Simulation summary

| crystal | symmetry | case | functional | remark | result |
|---|---|---|---|---|---|
| HfZrO4 | Pc | Co on Hf's site, polar orthorhombic phase, Hf and Zr in alternate (001) planes, charge -2, spin 3/2, about C1 symmetry | r2SCAN on HSE06 geometries | - | N↑ − N↓ summed over all Co atoms 2.71 electrons; N↑ − N↓ summed over all Hf atoms 0.01 electrons; N↑ − N↓ summed over all O atoms 0.27 electrons; N↑ − N↓ summed over all Zr atoms 0.02 electrons |
| sapphire (Al2O3) | - | La-Si pair (La(Al)–Si(Al)), lowest-energy configuration for each charge state | DFT (r2SCAN) | the pair may not be bound; one charge would lose its carrier to a band; not checked against measurements | trap level E_t − E_v (2+/+) -0.04 eV; pressure coefficient of the (+2/+1) charge transition level with respect to the valence band edge -3 meV/GPa; linear pressure coefficient of E_CBM − ε(+2/+1) 53 meV/GPa |
| α-cristobalite SiO2(101) surface with 4.9 single silanol groups per nm² | - | O atom (in H3O2Si; bonded to O and Si) of the adsorbed product of the step O-SiH3* + H2O2 → O-SiH2(OOH)* + H2 (earlier: SiH3(NiPr2) binds at O-H and loses NiPr2 as HNiPr2), coverage = 0.61/nm2 | PBEsol ΔSCF on r2SCAN+rVV10 geometries | its lab check passed, but had no case like this; the product may have lower forms; less sure, as electrons probably drifted into a level that the hole pulls down | BE(O 1s) relative to E_vac of the surface prior to adsorption (single-line experimental calibration) 539.21 eV; O 1s chemical shift referenced to the substrate's own O 1s line 1.27 eV |
| octafluorocyclobutane adsorbed on bare wurtzite ZnO(10-10) | - | coverage 0.75 per nm², intact | ωB97M-V//r2SCAN+rVV10 | not checked against measurements | E_ad (negative values indicate attraction to the surface) -0.58 eV |
| aluminum nitride (AlN) | - | B-Zr pair (B(Al)–Zr(Al)), charge 0, spin 1/2, about C1 symmetry, nucleus: Al with 4 N at 1.89 to 1.91 Å, 5.31 Å from the atom with the most spin | r2SCAN on HSE06 geometries | - | Voronoi spin population of the atom 0.005 electrons |
| niobium nitride (NbN) | P-6m2, #187 | Cd diffusing by the vacancy mechanism, substitutional on the N site, paired with V_N | DFT (r2SCAN) | not checked against measurements; a structure wasn't relaxed in its final electronic state | solute–vacancy binding energy (positive = attractive) 0.74 eV |
| vapor-phase conversion of NbI5 and TiCl4 into NbClI4 and TiCl3I by exchange of ligands | - | - | transition-state theory with Eckart tunneling on r2SCAN-D4//ωB97X-D3(BJ) | not checked against measurements; overstated, as the saddle lies below the reactants | common logarithm of the high-pressure limiting rate coefficient in cm³ molecule⁻¹ s⁻¹ at 100 °C -17.8; common logarithm of the high-pressure limiting rate coefficient in cm³ molecule⁻¹ s⁻¹ at 200 °C -17.4; common logarithm of the high-pressure limiting rate coefficient in cm³ molecule⁻¹ s⁻¹ at 300 °C -17.1; common logarithm of the high-pressure limiting rate coefficient in cm³ molecule⁻¹ s⁻¹ at 400 °C -16.9 |
| 4H-CSi | - | C-N pair (C(Si)–N(C)), 4H polytype, charge 0, Cs symmetry, local vibrational mode: the 2nd highest of 3, mostly of atoms other than the defect's C and N, in a phonon gap | HSE06 at r2SCAN's lattice | its lab check passed, but had no case like this | harmonic frequency 720 1/cm |